{"compound": "a-Ta₂O₅–La₂O₃–HfO₂ (82.1 mol% Ta₂O₅, 6.6 mol% La₂O₃, 11.3 mol% HfO₂)", "method": "r²SCAN+rVV10", "remark": "a learned potential made the glass", "harmonic heat capacity (100 K) [J/(g K)]": 0.129, "harmonic heat capacity (150 K) [J/(g K)]": 0.187, "harmonic heat capacity (200 K) [J/(g K)]": 0.232, "harmonic heat capacity (250 K) [J/(g K)]": 0.266, "harmonic heat capacity (300 K) [J/(g K)]": 0.291, "harmonic heat capacity (400 K) [J/(g K)]": 0.325}
{"compound": "a-HfO₂-SiO₂-ZrO₂ (molar ratio 46:36:18)", "method": "r²SCAN+rVV10", "remark": "a learned potential made the glass", "harmonic heat capacity (100 K) [J/(g K)]": 0.148, "harmonic heat capacity (150 K) [J/(g K)]": 0.224, "harmonic heat capacity (200 K) [J/(g K)]": 0.285, "harmonic heat capacity (250 K) [J/(g K)]": 0.333, "harmonic heat capacity (300 K) [J/(g K)]": 0.371, "harmonic heat capacity (400 K) [J/(g K)]": 0.422}
{"compound": "a-SiO₂–GeO₂–TiO₂–BaO (50 mol% SiO₂, 22 mol% GeO₂, 22 mol% TiO₂, 6 mol% BaO)", "method": "r²SCAN+rVV10", "remark": "a learned potential made the glass", "harmonic heat capacity (500 K) [J/(g K)]": 0.757, "harmonic heat capacity (600 K) [J/(g K)]": 0.798}
{"compound": "a-Ge₂₃Si₆Se₇₁ (at.%)", "method": "r²SCAN+rVV10", "remark": "a learned potential made the glass", "harmonic heat capacity (100 K) [J/(g K)]": 0.216, "harmonic heat capacity (150 K) [J/(g K)]": 0.263, "harmonic heat capacity (200 K) [J/(g K)]": 0.289, "harmonic heat capacity (250 K) [J/(g K)]": 0.303, "harmonic heat capacity (300 K) [J/(g K)]": 0.312, "harmonic heat capacity (400 K) [J/(g K)]": 0.321}
{"compound": "Fe₆₀Ni₁₂B₂₈ amorphous alloy (at.%)", "method": "r2SCAN", "remark": "a learned potential made the glass", "harmonic heat capacity (100 K) [J/(g K)]": 0.228, "harmonic heat capacity (150 K) [J/(g K)]": 0.334, "harmonic heat capacity (200 K) [J/(g K)]": 0.401, "harmonic heat capacity (250 K) [J/(g K)]": 0.446, "harmonic heat capacity (300 K) [J/(g K)]": 0.476, "harmonic heat capacity (400 K) [J/(g K)]": 0.512}
{"compound": "amorphous Al58Mg21Ti21 oxide", "method": "r²SCAN+rVV10", "remark": "a learned potential made the glass", "harmonic heat capacity (100 K) [J/(g K)]": 0.242, "harmonic heat capacity (150 K) [J/(g K)]": 0.414, "harmonic heat capacity (200 K) [J/(g K)]": 0.561, "harmonic heat capacity (250 K) [J/(g K)]": 0.678, "harmonic heat capacity (300 K) [J/(g K)]": 0.770, "harmonic heat capacity (400 K) [J/(g K)]": 0.893}
{"compound": "amorphous Ti65Hf25Y10 oxide", "method": "r²SCAN+rVV10", "remark": "a learned potential made the glass", "harmonic heat capacity (500 K) [J/(g K)]": 0.560, "harmonic heat capacity (600 K) [J/(g K)]": 0.581}
{"compound": "W₆₁Zr₁₃Ti₉Si₁₇ amorphous alloy (at.%)", "method": "r2SCAN", "remark": "a learned potential made the glass", "harmonic heat capacity (100 K) [J/(g K)]": 0.116, "harmonic heat capacity (150 K) [J/(g K)]": 0.145, "harmonic heat capacity (200 K) [J/(g K)]": 0.160, "harmonic heat capacity (250 K) [J/(g K)]": 0.169, "harmonic heat capacity (300 K) [J/(g K)]": 0.174, "harmonic heat capacity (400 K) [J/(g K)]": 0.179}
{"compound": "a-B₂O₃–Al₂O₃–GeO₂–SiO₂ (45.5 mol% B₂O₃, 19.8 mol% Al₂O₃, 19.8 mol% GeO₂, 14.9 mol% SiO₂)", "method": "r²SCAN+rVV10", "remark": "a learned potential made the glass; the cells have voids", "harmonic heat capacity (100 K) [J/(g K)]": 0.289, "harmonic heat capacity (150 K) [J/(g K)]": 0.432, "harmonic heat capacity (200 K) [J/(g K)]": 0.557, "harmonic heat capacity (250 K) [J/(g K)]": 0.664, "harmonic heat capacity (300 K) [J/(g K)]": 0.756, "harmonic heat capacity (400 K) [J/(g K)]": 0.899}
{"compound": "a-Si₅Te₄₉Se₄₆ (at.%)", "method": "r²SCAN+rVV10", "remark": "a learned potential made the glass", "harmonic heat capacity (500 K) [J/(g K)]": 0.245, "harmonic heat capacity (600 K) [J/(g K)]": 0.246}
{"compound": "a-Hf₀.₇₂Si₀.₁₉Zr₀.₀₉O₀.₈N₀.₈", "method": "r²SCAN+rVV10", "remark": "a learned potential made the glass", "harmonic heat capacity (100 K) [J/(g K)]": 0.117, "harmonic heat capacity (150 K) [J/(g K)]": 0.172, "harmonic heat capacity (200 K) [J/(g K)]": 0.218, "harmonic heat capacity (250 K) [J/(g K)]": 0.253, "harmonic heat capacity (300 K) [J/(g K)]": 0.281, "harmonic heat capacity (400 K) [J/(g K)]": 0.317}
{"compound": "a-Al₀.₆₈Mg₀.₂₃B₀.₀₉O₁.₂₁N₀.₁₂", "method": "r²SCAN+rVV10", "remark": "a learned potential made the glass", "harmonic heat capacity (100 K) [J/(g K)]": 0.244, "harmonic heat capacity (150 K) [J/(g K)]": 0.424, "harmonic heat capacity (200 K) [J/(g K)]": 0.582, "harmonic heat capacity (250 K) [J/(g K)]": 0.711, "harmonic heat capacity (300 K) [J/(g K)]": 0.814, "harmonic heat capacity (400 K) [J/(g K)]": 0.957}
{"compound": "a-Si₀.₆₈Al₀.₂₆B₀.₀₆O₁.₃₈N₀.₃", "method": "r²SCAN+rVV10", "remark": "a learned potential made the glass", "harmonic heat capacity (100 K) [J/(g K)]": 0.240, "harmonic heat capacity (150 K) [J/(g K)]": 0.398, "harmonic heat capacity (200 K) [J/(g K)]": 0.534, "harmonic heat capacity (250 K) [J/(g K)]": 0.650, "harmonic heat capacity (300 K) [J/(g K)]": 0.747, "harmonic heat capacity (400 K) [J/(g K)]": 0.893}
{"compound": "a-C₈₄H₁₆ (ρ = 2.822 g/cm³)", "method": "r²SCAN+rVV10", "remark": "a learned potential made the glass; the glass is under strong stress", "harmonic heat capacity (100 K) [J/(g K)]": 0.0664, "harmonic heat capacity (150 K) [J/(g K)]": 0.182, "harmonic heat capacity (200 K) [J/(g K)]": 0.336, "harmonic heat capacity (250 K) [J/(g K)]": 0.510, "harmonic heat capacity (300 K) [J/(g K)]": 0.690, "harmonic heat capacity (400 K) [J/(g K)]": 1.03}
{"compound": "a-Ge₂₆As₂₈Te₁₈Se₂₈ (at.%)", "method": "r²SCAN+rVV10", "remark": "a learned potential made the glass", "harmonic heat capacity (500 K) [J/(g K)]": 0.288, "harmonic heat capacity (600 K) [J/(g K)]": 0.290}
{"compound": "a-H₃₈Si₆₂ (ρ = 1.868 g/cm³)", "method": "r²SCAN+rVV10", "remark": "a learned potential made the glass", "harmonic heat capacity (100 K) [J/(g K)]": 0.336, "harmonic heat capacity (150 K) [J/(g K)]": 0.520, "harmonic heat capacity (200 K) [J/(g K)]": 0.675, "harmonic heat capacity (250 K) [J/(g K)]": 0.797, "harmonic heat capacity (300 K) [J/(g K)]": 0.888, "harmonic heat capacity (400 K) [J/(g K)]": 1.01}
{"compound": "amorphous Ge8Se72Te20", "method": "r²SCAN+rVV10", "remark": "a learned potential made the glass", "harmonic heat capacity (100 K) [J/(g K)]": 0.210, "harmonic heat capacity (150 K) [J/(g K)]": 0.243, "harmonic heat capacity (200 K) [J/(g K)]": 0.258, "harmonic heat capacity (250 K) [J/(g K)]": 0.266, "harmonic heat capacity (300 K) [J/(g K)]": 0.271, "harmonic heat capacity (400 K) [J/(g K)]": 0.276}
{"compound": "amorphous In67Al33 oxide", "method": "r²SCAN+rVV10", "remark": "a learned potential made the glass", "harmonic heat capacity (100 K) [J/(g K)]": 0.176, "harmonic heat capacity (150 K) [J/(g K)]": 0.262, "harmonic heat capacity (200 K) [J/(g K)]": 0.331, "harmonic heat capacity (250 K) [J/(g K)]": 0.384, "harmonic heat capacity (300 K) [J/(g K)]": 0.423, "harmonic heat capacity (400 K) [J/(g K)]": 0.474}
{"compound": "amorphous Si53Al24B18Zr5 oxynitride with 22% N", "method": "r²SCAN+rVV10", "remark": "a learned potential made the glass", "harmonic heat capacity (500 K) [J/(g K)]": 0.963, "harmonic heat capacity (600 K) [J/(g K)]": 1.03}
{"compound": "a-Si₀.₆₈Ca₀.₂B₀.₁₂O₀.₅₄N₀.₈", "method": "r²SCAN+rVV10", "remark": "a learned potential made the glass", "harmonic heat capacity (100 K) [J/(g K)]": 0.230, "harmonic heat capacity (150 K) [J/(g K)]": 0.380, "harmonic heat capacity (200 K) [J/(g K)]": 0.511, "harmonic heat capacity (250 K) [J/(g K)]": 0.622, "harmonic heat capacity (300 K) [J/(g K)]": 0.716, "harmonic heat capacity (400 K) [J/(g K)]": 0.856}
{"compound": "Al₀.₈₉Si₀.₁₁O₀.₇₄₅N₀.₅₄ glass", "method": "r²SCAN+rVV10", "remark": "a learned potential made the glass", "harmonic heat capacity (500 K) [J/(g K)]": 1.00, "harmonic heat capacity (600 K) [J/(g K)]": 1.06}
{"compound": "a-ZnO-SnO₂ (molar ratio 54:46)", "method": "r²SCAN+rVV10", "remark": "a learned potential made the glass", "harmonic heat capacity (100 K) [J/(g K)]": 0.187, "harmonic heat capacity (150 K) [J/(g K)]": 0.273, "harmonic heat capacity (200 K) [J/(g K)]": 0.338, "harmonic heat capacity (250 K) [J/(g K)]": 0.387, "harmonic heat capacity (300 K) [J/(g K)]": 0.421, "harmonic heat capacity (400 K) [J/(g K)]": 0.465}
{"compound": "Fe₇₅.₈Nb₂Ag₀.₂Si₁₃B₉ amorphous alloy (at.%)", "method": "r2SCAN", "remark": "a learned potential made the glass", "harmonic heat capacity (500 K) [J/(g K)]": 0.480, "harmonic heat capacity (600 K) [J/(g K)]": 0.487}
{"compound": "a-C₅₁H₄₉ (ρ = 1.536 g/cm³)", "method": "r²SCAN+rVV10", "remark": "a learned potential made the glass", "harmonic heat capacity (500 K) [J/(g K)]": 1.87, "harmonic heat capacity (600 K) [J/(g K)]": 2.14}
{"compound": "Fe₅₁Co₁₈B₈P₂₃ amorphous alloy (at.%)", "method": "r2SCAN", "remark": "a learned potential made the glass", "harmonic heat capacity (500 K) [J/(g K)]": 0.503, "harmonic heat capacity (600 K) [J/(g K)]": 0.510}
{"compound": "a-C₅₇H₁₆Si₂₇ (ρ = 2.452 g/cm³)", "method": "r²SCAN+rVV10", "remark": "a learned potential made the glass", "harmonic heat capacity (100 K) [J/(g K)]": 0.180, "harmonic heat capacity (150 K) [J/(g K)]": 0.348, "harmonic heat capacity (200 K) [J/(g K)]": 0.512, "harmonic heat capacity (250 K) [J/(g K)]": 0.662, "harmonic heat capacity (300 K) [J/(g K)]": 0.795, "harmonic heat capacity (400 K) [J/(g K)]": 1.01}
{"compound": "amorphous Ni66Si27P7", "method": "r2SCAN", "remark": "a learned potential made the glass; some cells are partly ordered", "harmonic heat capacity (100 K) [J/(g K)]": 0.243, "harmonic heat capacity (150 K) [J/(g K)]": 0.343, "harmonic heat capacity (200 K) [J/(g K)]": 0.401, "harmonic heat capacity (250 K) [J/(g K)]": 0.435, "harmonic heat capacity (300 K) [J/(g K)]": 0.456, "harmonic heat capacity (400 K) [J/(g K)]": 0.480}
{"compound": "a-SiO₂–La₂O₃ (94.2 mol% SiO₂, 5.8 mol% La₂O₃)", "method": "r²SCAN+rVV10", "remark": "a learned potential made the glass", "harmonic heat capacity (100 K) [J/(g K)]": 0.239, "harmonic heat capacity (150 K) [J/(g K)]": 0.366, "harmonic heat capacity (200 K) [J/(g K)]": 0.471, "harmonic heat capacity (250 K) [J/(g K)]": 0.559, "harmonic heat capacity (300 K) [J/(g K)]": 0.632, "harmonic heat capacity (400 K) [J/(g K)]": 0.744}
{"compound": "amorphous Ta93Ti7 oxide", "method": "r²SCAN+rVV10", "remark": "a learned potential made the glass", "harmonic heat capacity (100 K) [J/(g K)]": 0.130, "harmonic heat capacity (150 K) [J/(g K)]": 0.191, "harmonic heat capacity (200 K) [J/(g K)]": 0.238, "harmonic heat capacity (250 K) [J/(g K)]": 0.274, "harmonic heat capacity (300 K) [J/(g K)]": 0.301, "harmonic heat capacity (400 K) [J/(g K)]": 0.338}
{"compound": "a-HfO₂-TiO₂ (molar ratio 94:6)", "method": "r²SCAN+rVV10", "remark": "a learned potential made the glass", "harmonic heat capacity (100 K) [J/(g K)]": 0.118, "harmonic heat capacity (150 K) [J/(g K)]": 0.175, "harmonic heat capacity (200 K) [J/(g K)]": 0.220, "harmonic heat capacity (250 K) [J/(g K)]": 0.254, "harmonic heat capacity (300 K) [J/(g K)]": 0.279, "harmonic heat capacity (400 K) [J/(g K)]": 0.311}
{"compound": "amorphous Zn36Ga33W17In14 oxide", "method": "r²SCAN+rVV10", "remark": "a learned potential made the glass", "harmonic heat capacity (500 K) [J/(g K)]": 0.480, "harmonic heat capacity (600 K) [J/(g K)]": 0.496}
{"compound": "Fe₆₉Si₁₇B₁₄ amorphous alloy (at.%)", "method": "r2SCAN", "remark": "a learned potential made the glass", "harmonic heat capacity (100 K) [J/(g K)]": 0.238, "harmonic heat capacity (150 K) [J/(g K)]": 0.345, "harmonic heat capacity (200 K) [J/(g K)]": 0.411, "harmonic heat capacity (250 K) [J/(g K)]": 0.452, "harmonic heat capacity (300 K) [J/(g K)]": 0.478, "harmonic heat capacity (400 K) [J/(g K)]": 0.509}